A 2D sheet of In₂SeS (uniaxial strain of +2.4% parallel to the shortest primitive vector) was studied in DFT-PBE (remark: doubtful), where its ionization energy equals 6.10 eV.
Within DFT (r2SCAN), tetragonal TlS (space group I4/mcm) (at 4 gigapascals) is found to have a change in volume of -10.03 %.
InAl₃P₄ (space group P3m1) (under biaxial strain of +1% in the (112̄0) plane) was studied in PBEsol0, where its computed band gap equals 2.72 eV.
Within DFT-PBE, rock-salt ZrC (space group Fm-3m) (remark: without LO-TO splitting) is found to have a top optical phonon of 418 cm-1. When it is measured, the zone-centre TO phonon is 13 THz, or 434 cm⁻¹ (zone-centre optical mode, TO and LO not distinguished).
WTiO₄ (space group Pmmm) (under biaxial strain of +3% in the (100) plane) was studied in DFT (r2SCAN), where its density of states within about 0.4 eV of the Fermi level equals 0.400 states/eV per atom and its mean in-plane stress, positive in tension equals 11.95 GPa.
Nd2CuO4 (space group I4/mmm) (+1.5% biaxial strain in the (001) plane, other dimensions held) was studied in DFT-PBEsol, where its mean distance to the nearest neighbour equals 2.170 Å, its shortest distance from Nd to its first shell of neighbours equals 2.317 Å and its longest distance from Nd to its first shell of neighbours equals 2.623 Å.
Within DFT-PBE, CrFeAlSb (space group P2₁) is found to have a shortest distance from Cr to its first shell of neighbours of 2.602 Å and a longest distance from Cr to its first shell of neighbours of 3.119 Å.
TiBiO3 (space group Pm-3m) was studied in DFT (r2SCAN), where its lattice constant a equals 3.938 Å, its density equals 8.287 g/cm³ and its mean distance to the nearest neighbour equals 2.132 Å.
SiC (space group P6₃/mmc) was studied in revPBE (remark: doubtful: it includes the strain energy of another functional's geometry), where its energy relative to the P63mc structure equals 790.2 meV/atom.
Within DFT (r2SCAN), Li₂FeCoO₄ (space group C2/m) is found to have a hole mass (harmonic mean over directions) of 1.625 m_e and a largest spin moment on one atom of 3.899 μB.
CdB₄Sn (space group Pmmm) was studied in DFT (r2SCAN) (remark: doubtful), where its lattice constant b equals 4.101 Å.
NaAgAs (space group P6₃/mmc) was studied in WC, where its lowest optical phonon at the zone centre (negative if imaginary) equals 31.64 cm⁻¹.
Within rigid-ion Morse (force field), ZrGeSi₂O₈ (space group P2/m) is found to have a volume of 9.7 Å³/atom.
Within PET-OMat-S+D3(BJ) (machine-learned potential), Sn₂PtS₅Se (space group P3m1) (-1% [0001] uniaxial strain) is found to have a volume of 20.9 Å³/atom.
W₃MoO₈ (space group P6̄m2) was studied in DFT-PBEsol (remark: doubtful: it includes the strain energy of another functional's geometry), where its energy of formation equals -2.03 eV/atom.
Na₂BiVO₆ (space group R3) was studied in DFT-PBEsol, where its density equals 5.675 g/cm³, its mean distance to the nearest neighbour equals 1.983 Å, its lattice constant a equals 5.486 Å, its lattice constant c equals 13.53 Å and its mean distance from the V site to its 6 nearest neighbours equals 1.897 Å.
WN (space group P6̄m2) (at the lattice parameters of TaN) was studied in DFT-PBE, where its lowest optical phonon at the zone centre (negative if imaginary) equals 380.2 cm⁻¹.
Within DFT-PBE, 2H-SiGe is found to have a volume of 21.9 Å³/atom.
Within DFT-PBEsol, NaLaFeTaO₆ (space group F4̄3m) (remark: doubtful) is found to have a density of states within about 0.2 eV of the Fermi level of 0.223 states/eV per atom, a spin polarisation near the Fermi level of 8.68 % and a largest spin moment on one atom of 3.635 μB.
Within DFT-PBE, SnGe₇Si₂ (space group R3m) (under biaxial strain of -2% in the (0001) plane) is found to have a density of states within about 0.2 eV of the Fermi level of 0.077 states/eV per atom, an energy relative to the unstrained cell of 9.236 meV/atom and a mean in-plane stress, positive in tension of -2.984 GPa.
Within DFT (LDA), CuAlAsBr (space group I2₁2₁2₁) is found to have a mean electron mass of 0.16 m_e.
Ga₂SeS (space group P6̄m2) was studied in PBE+D3(BJ), where its volume equals 23.1 Å³/atom.
Within DFT-PBE, GaAl₂SbAs₂ (space group I4̄m2) (at 4 gigapascals) is found to have a lowest optical phonon at the zone centre (negative if imaginary) of 60.90 cm⁻¹.
InGaN₂ (space group P3m1) (-1.5% [11̄00] uniaxial strain) was studied in GFN1-xTB (tight binding), where its volume equals 14.9 Å³/atom.